First-principles data

- (101) surface of α-cristobalite SiO2 with 4.9 Q³ silanols/nm², band of the antisymmetric Si-O stretch of O bonded to two Si (one mode per cell) at the reacting site after the step O-H* + SiMe3(NEt2) → O-SiMe2(NEt2)* + CH4, cell area 1.6 nm²: r²SCAN+rVV10 (remark: such values missed their lab check in r2SCAN+rVV10; the product may have lower forms) band position (harmonic approximation) 1111 cm⁻¹, harmonic freq. (deuterated, H → D) 1111 cm⁻¹
- pristine GaN(10-10), band of the skeletal bend at N bonded to two C and two Ga (mixed with the skeletal bend at Ga bonded to four N; rock of CH3 bonded to N; the higher in wavenumber of 2 such; one mode per cell) at the reacting site after the step Hf(NMe2)4 → Hf(NMe2)3* + NMe2*, cell area 1.0 nm²: rev-vdW-DF2 (remark: the product may have lower forms) band position (harmonic approximation) 499 cm⁻¹
- β-Si3N4(0001) covered with NH2 (6.0 nm⁻²) and NH (6.0 nm⁻²), band of the symmetric N-H stretch of weakly hydrogen-bonded NH2 bonded to Si (4 modes per cell) at the reacting site before the step Ru(chd)(CO)3 → Ru(chd)(CO)2* + CO (chd = 1,3-cyclohexadiene), cell area 1.5 nm²: GGA-PBEsol (remark: such values missed their lab check in r2SCAN+rVV10) intensity-weighted band centre (harmonic) 3366 cm⁻¹
- zinc-blende GaP, O dopant on a P site, charge +1, C3v symmetry, further mode above the host's phonon bands: the highest of 2, largest on a P with 4 Ga as neighbours: r2SCAN meta-GGA harmonic wavenumber ν̃ 406 cm⁻¹
- Si(111), with one OH on each top Si atom, band of the Mo-O stretch of O bonded to Mo and Si (mixed with the Si-O stretch of O bonded to Mo and Si; bend of OH bonded to Si; one mode per cell) at the reacting site after the step O-H* + MoO2Cl2 → O-MoO2Cl* + HCl, 1.2 nm² cell: GGA-PBEsol (remark: an idealized termination; the product may have lower forms) band position (harmonic approximation) 877 cm⁻¹
- hydroxylated monoclinic HfO2(-111) with terminal and bridging OH densities of 2.3 and 2.3 nm⁻² respectively, band of the rock of CH2 bonded to C and Ga (3 modes per cell) at the reacting site after the step O-H* + GaEt3 → O-GaEt2* + C2H6, cell area 1.3 nm²: r²SCAN+rVV10 (remark: such values missed their lab check in r2SCAN+rVV10; the product may have lower forms) intensity-weighted band centre (harmonic) 647 cm⁻¹, harmonic freq. (deuterated, H → D) 566 cm⁻¹
- uncovered (110) face of molybdenum, band of the C-C stretch of CH bonded to two C and two Mo (mixed with the bend of CH bonded to two C and three Mo; bend of CH bonded to two C and two Mo; one mode per cell) at the reacting site after the step Pt(MeCp)Me3 → Pt(MeCp)Me2* + Me*, cell area 1.1 nm²: rev-vdW-DF2 (remark: such values missed their lab check in r2SCAN+rVV10; other bonds also changed, which the equation doesn't show; the product may have lower forms) band position (harmonic approximation) 860 cm⁻¹
- bare Ru(0001), band of the antisymmetric deformation of CH3 bonded to C (4 modes per cell) at the reacting site after the step ZnEt2 → ZnEt* + Et*, 1.0 nm² cell: rev-vdW-DF2 (remark: such values missed their lab check in r2SCAN+rVV10; the product may have lower forms) intensity-weighted band centre (harmonic) 1424 cm⁻¹